DFT results

We ran r2SCAN meta-GGA on the 197Au Mössbauer spectrum of Pd5AuGe (space group P4/mmm) and found that its electric quadrupole splitting at the gold nucleus is 0.28 mm/s, its Vzz(Au) is 2.61 ×10²¹ V/m² and its ηQ(Au) is 0.00.
We ran r2SCAN meta-GGA on the 197Au Mössbauer spectrum of Ag3AuIn2 (space group #65) and found that its electric quadrupole splitting at the gold nucleus is -0.42 mm/s, its Vzz(Au) is -3.86 ×10²¹ V/m² and its ηQ(Au) is 0.42.
When the 193Ir Mössbauer spectrum of Ca2IrPd3Ga4 (space group P-4m2) is calculated with r2SCAN meta-GGA, the electric quadrupole splitting at the iridium nucleus is 2.23 mm/s, the Vzz(Ir) is 14.4 ×10²¹ V/m² and the ηQ(Ir) is 0.00.
When the 197Au Mössbauer spectrum of ScAuP2 (space group #129) is calculated with r2SCAN meta-GGA, the electric quadrupole splitting at the gold nucleus is 1.43 mm/s, the Vzz(Au) is 13.5 ×10²¹ V/m² and the ηQ(Au) is 0.00.
We ran r2SCAN meta-GGA on the 197Au Mössbauer spectrum of Ca3AuZn8 (space group #160) and found that its electric quadrupole splitting at the gold nucleus is 0.07 mm/s, its Vzz(Au) is 0.62 ×10²¹ V/m² and its ηQ(Au) is 0.00.
We ran r2SCAN meta-GGA on the 193Ir Mössbauer spectrum of NbRuRhIr (space group #47) and found that its electric quadrupole splitting at the iridium nucleus is -0.58 mm/s, its Vzz(Ir) is -3.74 ×10²¹ V/m² and its ηQ(Ir) is 0.20.
We ran r2SCAN meta-GGA on the 197Au Mössbauer spectrum of ordered Ba0.25Ca0.75Au (space group #123) and found that its electric quadrupole splitting at the gold nucleus is 0.83 mm/s, its Vzz(Au) is 7.54 ×10²¹ V/m² and its ηQ(Au) is 0.48.
We ran r2SCAN meta-GGA on the 193Ir Mössbauer spectrum of Sc3Ir2PdSn3 (space group #189) and found that its electric quadrupole splitting at the iridium nucleus is 5.15 mm/s, its Vzz(Ir) is 33.4 ×10²¹ V/m² and its ηQ(Ir) is 0.00.
When the 197Au Mössbauer spectrum of Ni2Pt9Au (space group #123) is calculated with r2SCAN meta-GGA, the electric quadrupole splitting at the gold nucleus is 0.25 mm/s, the Vzz(Au) is 2.31 ×10²¹ V/m² and the ηQ(Au) is 0.00.
We ran r2SCAN meta-GGA on the 193Ir Mössbauer spectrum of Rh2RuIrSe8 (space group #10) and found that its electric quadrupole splitting at the iridium nucleus is -1.71 mm/s, its Vzz(Ir) is -10.9 ×10²¹ V/m² and its ηQ(Ir) is 0.34.
When the 197Au Mössbauer spectrum of Mn2AuGa (space group #123) is calculated with r2SCAN meta-GGA, the electric quadrupole splitting at the gold nucleus is 0.30 mm/s, the Vzz(Au) is 2.84 ×10²¹ V/m² and the ηQ(Au) is 0.18.
We ran r2SCAN meta-GGA on the 193Ir Mössbauer spectrum of IrGa2Al (space group #63) and found that its electric quadrupole splitting at the iridium nucleus is 3.36 mm/s, its Vzz(Ir) is 20.7 ×10²¹ V/m² and its ηQ(Ir) is 0.56.
We ran r2SCAN meta-GGA on the 197Au Mössbauer spectrum of LaAu2Zn6 (space group #123) and found that its electric quadrupole splitting at the gold nucleus is -1.19 mm/s, its Vzz(Au) is -11.2 ×10²¹ V/m² and its ηQ(Au) is 0.00.
We ran r2SCAN meta-GGA on the 193Ir Mössbauer spectrum of K2IrCl5·H2O (space group #62) and found that its electric quadrupole splitting at the iridium nucleus is -0.50 mm/s, its Vzz(Ir) is -2.84 ×10²¹ V/m² and its ηQ(Ir) is 0.94.
When the 197Au Mössbauer spectrum of Au2F (space group #5) is calculated with r2SCAN meta-GGA, the electric quadrupole splitting at the gold nucleus is -1.37 mm/s, the Vzz(Au) is -12.9 ×10²¹ V/m² and the ηQ(Au) is 0.12.
We ran r2SCAN meta-GGA on the 193Ir Mössbauer spectrum of MoCr4Ir (space group #216) and found that its electric quadrupole splitting at the iridium nucleus is -0.02 mm/s, its Vzz(Ir) is -0.101 ×10²¹ V/m² and its ηQ(Ir) is 0.00.